First-principles data

[r2SCAN+rVV10] Si0.5Ge0.5(100)-(2×1), with one H on each dimer atom, surface Si atom (bonded to Si and 3 Ge; 1.3 Å below the surface's top heavy atom) (remark: one random arrangement of the alloy): bond length Si-Si = 2.35 Å, shortest bond length Si-Ge = 2.38 Å, longest bond length Si-Ge = 2.41 Å
[GGA-PBEsol] coincidence interface of Ir(111) with Si-terminated 3C-SiC(111), 4:3 lattice match, 30° rotation, strains of 1.9% and 1.9% in SiC (remark: not checked against measurements; an idealized interface; its electronic or magnetic state is unsure): work of cleaving inside the Ir, leaving its interfacial layer attached = 4.83 J/m²
[optB88-vdW on rev-vdW-DF2 geometries] adsorbate-free monoclinic HfO2(001) surface, ordered monolayer of the phosphonic acid C6H7O3P (R-PO(OH)2 → RPO3H* + H*, R = phenyl, H* on a surface anion), 2-molecule cell, 3.79 molecules/nm² (remark: this kind of calculation missed its lab check; such changes were mostly too negative; includes a rearrangement of the surface): change in work function on coating (the step in the vacuum level, with no band bending) = -1.78 eV
[ωB97M-V//ωB97X-D3(BJ)] gaseous HfO2, name: hafnium dioxide: O 2p share of the orbital emptied by vertical ionization = 97 %, root-mean-square radius of the orbital emptied by vertical ionization = 1.7 Å